Computed values

- the gas-phase reaction CH3NCCH2 → CH2CN + CH3: a collision-limit estimate on r2SCAN-D4//PBE0-D3(BJ) with Lindemann falloff (remark: not checked against measurements) log10(k_max / s⁻¹) at 300 °C in 100 Pa N2, with k_max an upper bound on the rate constant -2.6
- bare RuAl(110), surface Ru atom (bonded to 6 Al and 4 Ru, and to Si of the adsorbate; 0.1 Å above the adsorbate-free surface's top heavy atom; one of 2 alike) beside reacted SiCl2 (split into ClSi (on Al and Ru) and Cl (on Al and Ru)), coverage 1.00 per nm²: PBEsol ΔSCF on r2SCAN+rVV10 geometries (remark: its lab check passed, but had no case like this; its calibration, in a metal, may not carry over; other products may be lower) E_B(Ru 3d5/2) (E_F = 0, calibrated to one experimental line) 278.81 eV
- isolated system of two neutral titanium atoms, lowest electronic state found, relative to the separated-atom limit: scalar-relativistic MP2 (remark: not checked against measurements; far from CCSD(T), as second order isn't enough) interaction energy ΔE_int at 1.2 Å 20.14 eV, interaction energy ΔE_int at 1.3 Å 9.634 eV, interaction energy ΔE_int at 1.4 Å 3.178 eV, interaction energy ΔE_int at 1.6 Å -3.001 eV, interaction energy ΔE_int at 1.8 Å -5.338 eV
- hydroxylated α-Al2O3(0001) surface with 15.3 bridging OH groups per nm², Zn atom (bonded to 2 C, and to O of the surface) of intact adsorbed ZnMe2, θ = 0.73 nm⁻²: r2SCAN ΔSCF on r2SCAN+rVV10 geometries (remark: not checked against measurements) core-level Zn 2p3/2 binding-energy shift (relative to Zn bonded to 2 C in gaseous ZnMe2) -2.46 eV, initial-state part of the Zn 2p3/2 shift (relative to Zn bonded to 2 C in gaseous ZnMe2) -1.48 eV, final-state (screening) part of the Zn 2p3/2 shift (relative to Zn bonded to 2 C in gaseous ZnMe2) -0.98 eV
- ZrO2:Ba (Pca2₁, 3.12% cation-site substitution, 1.56% of O sites vacant for charge balance), (001)-oriented film, ε = -3% (biaxial), one Zr31BaO63 special quasirandom structure, monodomain, x1 along the long cell axis, x3 along P referenced to fluorite: LDA (remark: not checked against measurements) C11 446 GPa, C22 348 GPa, C33 389 GPa, C23 145 GPa, C13 149 GPa, C12 213 GPa
- adsorbate-free Ru(0001), band of the up-and-down vibration of H bonded to three Ru (one mode per cell) at the reacting site after the step NH3 → NH2* + H* (NH3 dissociates at a bond to H), in-plane cell area of 1.0 nm²: r2SCAN+rVV10 (remark: such values missed their lab check in r2SCAN+rVV10; the product may have lower forms) harmonic frequency 1124 cm⁻¹, harmonic frequency with H replaced by D 797 cm⁻¹
- BeO [P6_3mc, #186], [0001](10-10) slip, interplanar spacing 1.55 Å at the slip plane: LDA on r2SCAN geometries (remark: not checked against measurements; a relaxation didn't converge; the crystal came apart on this path, so it's no barrier to slip) unstable stacking fault energy γ_usf with relaxation only normal to the slip plane 4232 mJ/m²
- tetragonal (P42/nmc) HfO2 co-doped with Gd on 6.25% and Ti on 3.12% of the cation sites, with compensating vacancies on 1.56% of the O sites, stress-free, Hf29Gd2TiO63 SQS supercell, one configuration: HSE06 on r2SCAN+rVV10 geometries (remark: the same calculation in r2SCAN+rVV10 missed its lab check) energy difference from the polar Pca2_1 phase, E − E(Pca2_1) 20.6 meV per formula unit
- a-In–Ga–Zn–O with cation ratio In:Ga:Zn = 10:1:1, In atom (bonded to 4 O; 3.05 Å from the defect) at an O vacancy holding one H (charge -1; as H on metal; the missing O was bonded to 3 In; nearest metals In at 2.1 Å, In at 2.1 Å, In at 3.1 Å, In at 3.6 Å and Ga at 3.7 Å): LAK on r2SCAN geometries (remark: such values missed their lab check, which had only other elements; a learned potential made the glass; it may ionize in a larger cell; metals trap two of the electrons, and in HSE06 such forms are almost never as stable as charge +1; includes a lasting rearrangement of the glass) indium-115 quadrupolar coupling C_Q 261 MHz
- gaseous AgCl(C2H4): PBE0-D3(BJ) dipole moment 7.18 D, highest occupied molecular orbital eigenvalue, ε_HOMO -7.24 eV, calculated HOMO-LUMO energy gap 5.26 eV, ZPVE 143.0 kJ/mol, standard molar entropy at 298 K 327 J/(mol K), calculated harmonic wavenumber of the strongest IR absorption band 1003 cm⁻¹
- the L12 Al3Sc(111) / about 10 Å of melt-quenched TiN / L12 Al3Sc(111) junction, the lowest in energy of 3 small samples, listed from the bottom up, close-packed rows parallel, the two leads twinned: r2SCAN + Landauer transport (remark: this method missed its lab check on sharp joins of pure metals; a learned potential made the glass; the film has reacted with the leads; it has moments that may be an artifact) AR_↑ 11.0 fΩ m², specific resistance for spin-down electrons 10.9 fΩ m²
- interstitial O in amorphous InGaZnO4, at a site where it rests at charge 0 as a peroxide ion, with O bonded to Ga at 1.88 Å, Zn at 1.98 Å, and O bonded to Zn at 2.02 Å, In at 2.45 Å: HISS (remark: a learned potential made the glass; not checked against measurements, and a related check on crystals missed; one site in one model; includes a lasting rearrangement of the glass) trap depth E_c − E_t (0/2-) 1.61 eV, trap level E_t − E_v (0/2-) 1.84 eV